Simulation summary

compound & space group & system & method & remark & result \\
\hline
cubic KSc3VP4 & P-43m & - & LDA & doubtful & electronic density of states near the Fermi level (within about 0.4 eV) 0.936 states/eV per atom \\
orthorhombic NbMoSe4 & Pmmn & - & PBE+D3(BJ) & doubtful & electronic density of states near the Fermi level (within about 0.4 eV) 0.492 states/eV per atom \\
monoclinic Sn2Si4C5Ge & Cm & neutral carbon monovacancy (site 4 of 5), periodic cell with 36 atoms & r2SCAN+D3(BJ)-ATM+SOC & - & electronic density of states near the Fermi level (within about 0.4 eV) 0.028 states/eV per atom \\
rhombohedral Li3Ga2 & R-3m & neutral carbon interstitial, periodic cell with 35 atoms & GGA-PBEsol & - & electronic density of states near the Fermi level (within about 0.4 eV) 0.209 states/eV per atom \\
trigonal Fe3CoPtNi & P3m1 & - & LDA & - & electronic density of states near the Fermi level (within about 0.4 eV) 0.989 states/eV per atom; spin polarization near E_F -7.16 %; largest local magnetic moment (spin contribution) 2.500 μB \\
monoclinic HfTiSi2 & P21/m & substitutional antimony on the silicon site (next to 4 Hf, 2 Si and 3 Ti), sublattice concentration 1/16 & GGA-PBE & doubtful: the average over energy may be far from the value at the Fermi level itself, and can even change the other way & electronic density of states near the Fermi level (within about 0.4 eV) 0.386 states/eV per atom \\
cubic Au & Im-3m & substitutional copper, sublattice concentration 1/32 & WC & - & electronic density of states near the Fermi level (within about 0.4 eV) 0.279 states/eV per atom \\
rhombohedral HfZrCN & R3m & neutral hafnium monovacancy, periodic cell with 28 atoms & GGA-PBEsol & - & electronic density of states near the Fermi level (within about 0.4 eV) 0.172 states/eV per atom \\